Computed values

Q: What does ωB97M-V/SMD//B3LYP-D4 with no outer waters give for [NbOCl(OH)2(H2O)2](aq) (distorted octahedral singlet complex)?
A: The Wiberg bond order from Nb to Cl is 0.59, the Wiberg bond order from Nb to oxo is 1.88, the lowest Wiberg bond order from Nb to hydroxide is 0.83, the highest Wiberg bond order from Nb to hydroxide is 0.90, the lowest Wiberg bond order from Nb to water is 0.18 and the highest Wiberg bond order from Nb to water is 0.28.